We ran optB88-vdW//rev-vdW-DF2 on atomic H adsorbed on Al/Co-terminated CoAl(110) precovered with 4.4 O per nm² (0.91 nm² cell) (remark: the same calculation in rev-vdW-DF2 missed its lab check on clean surfaces; the layer rearranges into a lower form than its reference) and found that its formation energy (against H2(g)) is -0.71 eV and its change in adsorption energy from the clean surface (positive if weaker) is -0.03 eV.

We ran HISS on As on Ga's site near the interface of Al2O3 on As-terminated GaAs(001) (8.1 Å into the GaAs from interface 2, the lower As-terminated (001) face of GaAs against Al2O3, at a site bonded to 4 As, Fermi level at the VBM of GaAs, against grey As and α-Ga) (remark: one site in one model; a hybrid's energy for a metal is a doubtful reference; not checked against measurements) and found that its formation energy (charge +2) is 1.34 eV, its formation energy (charge +1) is 1.86 eV and its formation energy (charge 0) is 2.76 eV.

When chlorine interstitial (Cl_i) in amorphous InGaZnO4 (where the charge -1 state is a chloride ion with Cl bound to one Zn at 2.42 Å and another at 2.45 Å, Fermi energy at the conduction band edge, relative to half a Cl2 molecule) is calculated with r²SCAN (remark: a learned potential made the glass; not checked against measurements; one site in one model; includes a lasting rearrangement of the glass), the formation energy (charge -1) is -0.92 eV.

We ran HISS on Zn substituting for Hf near the a-HfO2/a-InGaZnO4 interface (1.3 Å inside a-HfO2 from interface #2, 6 oxygen neighbours, Fermi level at the amorphous InGaZnO4 VBM, relative to bulk hcp Zn and hcp Hf) (remark: one site in one model; a hybrid's energy for a metal is a doubtful reference; not checked against measurements) and found that its formation energy (charge -1) is 12.11 eV and its formation energy (charge -2) is 14.53 eV.